Calculated properties

Formula & Symmetry & System & Theory & Remark & Result & experiment \\
\hline
Cd$_{2}$GeSe$_{4}$ & I-42m, #121 & +2.4% biaxial (001) strain at constant perpendicular cell length & r2SCAN+D3(BJ)-ATM & - & ⟨ε$_{∞}$⟩ 6.023; long-wavelength refractive index n$_{∞}$ averaged over polarisation directions 2.454 & - \\
CuGa3P2S2 & P-4m2 & - & DFT (PBEsol) & doubtful & ⟨ε$_{∞}$⟩ 10.01; long-wavelength refractive index n$_{∞}$ averaged over polarisation directions 3.164 & - \\
In$_{6}$Cd$_{4}$O$_{12}$Te & I-43m, #217 & - & DFT (r2SCAN) & - & ⟨ε$_{∞}$⟩ 4.240; long-wavelength refractive index n$_{∞}$ averaged over polarisation directions 2.059; Δn (n$_{e}$ − n$_{o}$) 0.000 & - \\
fergusonite LaNbO4 & C2/c & -1% biaxial strain in the (010) plane & r2SCAN+D3(BJ)-ATM & - & ⟨ε$_{∞}$⟩ 4.433; long-wavelength refractive index n$_{∞}$ averaged over polarisation directions 2.105 & unstrained LaNbO4 (C2/c): refractive index = 2.2 (at 589 nm, greatest principal value) \\